When Tl3CdCs (P4/mmm, tetragonal) is calculated with r2SCAN, the magnetization M is 0.0 Bohr magnetons per atom.
We ran r2SCAN on SnLi3 (R-3m, rhombohedral) and found that its mass density is 3.23 g/cm3, its E_hull (compound itself excluded from the hull) is -4 meV atom⁻¹, its atomization energy per atom is 2.43 eV/atom and its N(E_F) is 0.15 per eV per atom.
We ran r²SCAN+rVV10 on iron(II) telluride (C2/m, monoclinic) and found that its maximum local magnetic moment is 3.15 Bohr magnetons, its μ_0M_s is 0.00 T, its abs(P(E_F)) is 0.0 % and its E(lowest non-FM order) − E(FM) is -88.8 meV per magnetic atom. As measured, FeTe (P4/nmm) has an ordered moment of 2 μB (for Fe).
When Tl2Ba2CuO6 (I4/mmm) is calculated with r2SCAN, the maximum local magnetic moment is 0.46 Bohr magnetons, the μ_0M_s is 0.00 T, the abs(P(E_F)) is 0.0 % and the E(lowest non-FM order) − E(FM) is -37 meV per magnetic atom.
We ran r2SCAN on Ti3Al2Na2O9 (P-3m1, trigonal) and found that its mass density is 3.27 g/cm3, its E_hull (compound itself excluded from the hull) is 63 meV atom⁻¹ and its atomization energy per atom is 6.04 eV/atom.
When VCrI3Cl (C2/c, monoclinic) is calculated with r²SCAN+U+rVV10, the average volume per atom is 31 Å³/atom.
When vanadium diantimonide (Pnnm, orthorhombic) is calculated with r2SCAN (remark: the magnetic order is undecided), the magnetization M is 0.9 Bohr magnetons per atom.
We ran r2SCAN on GaPd2LiO6 (C2/c, monoclinic) and found that its mass density is 5.47 g/cm3 and its atomization energy per atom is 4.11 eV/atom.
When Ca2NF (R-3m) is calculated with HSE06, the computed E_g is 3.1 eV.
We ran r²SCAN+U on NiRbO2 (I-42d, tetragonal) and found that its magnetization M is 0.0 Bohr magnetons per atom.
When Sr3GeH2 (Cmcm) is calculated with r²SCANh, the formation energy from the elements is -0.6 eV/atom.
We ran PBE on Ga2MgSiN4 (Pmn21, orthorhombic) and found that its incompressibility is 173 GPa.
When K4SmZn3 (P-3m1) is calculated with r2SCAN, the formation energy from the elements is -0.2 eV/atom.
We ran HSE06 on mercury polonide (P3121, trigonal) and found that its computed E_g is 0.5 eV.
When CaTm2Se4 (P2/m) is calculated with r²SCAN+rVV10, the mass density is 6.07 g/cm3 and the E_hull (compound itself excluded from the hull) is 12 meV atom⁻¹. Experimentally, CaTm2Se4 (rhombohedral CaHo2Se4 type) has a density of 5.93 g/cm³ (X-ray density).
We ran r²SCAN+U on KNiO(PO4) (Pna21) and found that its formation energy from the elements is -1.8 eV/atom.
When Fe7As (I4/mmm) is calculated with r2SCAN, the mass density is 7.95 g/cm3, the E_hull (compound itself excluded from the hull) is 20 meV atom⁻¹, the atomization energy per atom is 4.46 eV/atom and the N(E_F) is 0.54 per eV per atom.
When ThMn4Cu3O12 (Im-3, cubic) is calculated with r2SCAN, the magnetization M is 0.6 Bohr magnetons per atom. Experimentally, it has a saturation moment per atom of 0.45 μB.
We ran HSE06 on Sn2GeN4 (Fd-3m) and found that its computed E_g is 1.9 eV.
We ran r2SCAN on ScCoH6 (R-3m) and found that its average volume per atom is 7 Å³/atom.
We ran r2SCAN on Os2SrAs2 (I4/mmm, tetragonal) (no spin) and found that its formation energy from the elements is -0.4 eV/atom.
When TiMg2C2 (P-3m1, trigonal) is calculated with r2SCAN, the formation energy from the elements is 0.0 eV/atom.
When CeBC3 (Pbam) is calculated with PBE, the E_hull (compound itself excluded from the hull) is 18 meV atom⁻¹, the atomization energy per atom is 7.10 eV/atom and the N(E_F) is 0.90 per eV per atom.
We ran r2SCAN on Li2NiGa2 (R-3m) and found that its magnetization M is 0.0 Bohr magnetons per atom.
We ran r²SCAN+rVV10 on Lu3Gd2P4 (R-3m, rhombohedral) and found that its mass density is 7.59 g/cm3, its atomization energy per atom is 5.64 eV/atom and its N(E_F) is 0.305 per eV per atom.
We ran r2SCAN on Pt3Sc4Si2 (P-62m, hexagonal) and found that its magnetization M is 0.0 Bohr magnetons per atom.
We ran PBE on MoSi2-type AlCr2 and found that its average volume per atom is 13 Å³/atom.
When ZnNi3 (Pm-3m, cubic) is calculated with PBE, the mass density is 8.75 g/cm3, the E_hull (compound itself excluded from the hull) is 14 meV atom⁻¹, the atomization energy per atom is 3.96 eV/atom and the N(E_F) is 0.83 per eV per atom.
When potassium tetrafluoromanganate(III) (R-3, rhombohedral) (transition: Curie) is calculated with r²SCAN fit to orders, mean field, the Curie temperature T_C in the mean-field approximation (energy-mapping method) is 149 K.
When Zn3CaNa2As4 (P21/m, monoclinic) is calculated with r²SCAN+rVV10, the mass density is 4.79 g/cm3, the E_hull (compound itself excluded from the hull) is 28 meV atom⁻¹, the atomization energy per atom is 2.81 eV/atom and the N(E_F) is 0.04 per eV per atom.
When NbCuK2Se4 (Fddd, orthorhombic) is calculated with PBE, the formation energy from the elements is -0.9 eV/atom.
When AlTa2B6 (P6/mmm, hexagonal) is calculated with PBE, the mass density is 9.31 g/cm3, the E_hull (compound itself excluded from the hull) is 35 meV atom⁻¹, the atomization energy per atom is 6.77 eV/atom and the N(E_F) is 0.24 per eV per atom.